First-principles data

Al₃YN₄ (Cm), iron-for-yttrium substitution, alloy with ordered site occupancies | hybrid DFT (HSE06) (remark: this method missed its lab check on levels) | emission width at 300 K (hole capture at charge -1): 0.57 eV
zinc-blende InP (F-43m), O on P's site | hybrid DFT (HSE06) (remark: not converged with the cell's size; this method missed its lab check on levels) | emission width at 300 K (hole capture at charge 0): 0.22 eV
B-Ta2O5 (C2/c), W on Ta's site | hybrid DFT (HSE06) | emission width at 300 K (hole capture at charge 0): 0.72 eV
HfZrO4 (P-1), interstitial C, an ordered alloy | hybrid DFT (HSE06) (remark: a lower state may be missing; a charge may not be stable; this method missed its lab check on levels) | emission width at 300 K (hole capture at charge +1): 0.92 eV
rutile SnO₂, cobalt interstitial defect | DD-RSH-CAM (remark: a lower state may be missing; this method missed its lab check on levels) | emission width at 300 K (electron capture at charge +3): 0.69 eV
β-Si3N4 (P63/m), interstitial Ag | DD-RSH-CAM (remark: a lower state may be missing; this method missed its lab check on levels) | emission width at 300 K (hole capture at charge 0): 0.62 eV
rhombohedral AlF₃, nickel interstitial defect | hybrid DFT (HSE06) (remark: a lower state may be missing; this method missed its lab check on levels) | emission width at 300 K (electron capture at charge +2): 0.90 eV
sinoite (Si₂ON₂), palladium-for-silicon substitution | DD-RSH-CAM | emission width at 300 K (hole capture at charge -2): 0.72 eV
ferroelectric NbLiO₃ (R3c), copper-for-lithium substitution | hybrid DFT (HSE06) (remark: this method missed its lab check on levels) | emission width at 300 K (hole capture at charge 0): 0.72 eV
hexagonal CdSe, titanium interstitial defect | hybrid DFT (HSE06) (remark: a lower state may be missing; a charge may not be stable; this method missed its lab check on levels) | emission width at 300 K (electron capture at charge +3): 0.31 eV
yttrium aluminum garnet (Al₅Y₃O₁₂), tantalum-for-aluminum substitution, lattice site of multiplicity 16 and Wyckoff letter a, bonded to 6 O, bond lengths averaging 1.92 Å | hybrid DFT (HSE06) | emission width at 300 K (hole capture at charge +1): 0.77 eV
wurtzite AlN (P63mc), Bi on Al's site | hybrid DFT (HSE06) | emission width at 300 K (electron capture at charge +1): 0.60 eV
normal spinel Al₂MgO₄, lithium-for-magnesium substitution | hybrid DFT (HSE06) (remark: a lower state may be missing; not checked against measurements) | emission width at 300 K (electron capture at charge 0): 0.85 eV
Al₇InN₈ (Cm), silver-for-aluminum substitution, atomically ordered alloy, substitution at the 2a Wyckoff site, 4 neighbouring N atoms, average site–N distance 1.91 Å | DD-RSH-CAM | emission width at 300 K (electron capture at charge -1): 0.52 eV
tetragonal TiPbO₃, carbon interstitial defect | DD-RSH-CAM (remark: a lower state may be missing; this method missed its lab check on levels) | emission width at 300 K (hole capture at charge +3): 0.79 eV
2H-WS2 (P63/mmc), I on S's site | DD-RSH-CAM (remark: this method missed its lab check on levels) | emission width at 300 K (hole capture at charge 0): 0.18 eV
rutile TiO₂ (P4₂/mnm), iridium-for-titanium substitution | DD-RSH-CAM | emission width at 300 K (hole capture at charge -1): 0.61 eV
cubic diamond (C), substitutional calcium atom | hybrid DFT (HSE06) | emission width at 300 K (electron capture at charge 0): 0.42 eV
zinc blende GaAs, molybdenum-for-gallium substitution | DD-RSH-CAM | emission width at 300 K (hole capture at charge 0): 0.29 eV
cubic perovskite TiSrO₃, ruthenium-for-strontium substitution | hybrid DFT (HSE06) | emission width at 300 K (hole capture at charge +1): 0.63 eV
2H-MoS2 (P63/mmc), C on Mo's site | hybrid DFT (HSE06) | emission width at 300 K (electron capture at charge 0): 0.16 eV
Al₇GaN₈ (Cm), zinc-for-aluminum substitution, atomically ordered alloy, substitution at the 2a Wyckoff site, 4 neighbouring N atoms, average site–N distance 1.90 Å | hybrid DFT (HSE06) (remark: not checked against measurements) | emission width at 300 K (electron capture at charge 0): 0.51 eV
ZnTe (F4̄3m), carbon-for-tellurium substitution | DD-RSH-CAM | emission width at 300 K (electron capture at charge -1): 0.34 eV
hexagonal CdS, antimony-for-sulfur substitution | DD-RSH-CAM (remark: this method missed its lab check on levels) | emission width at 300 K (electron capture at charge 0): 0.39 eV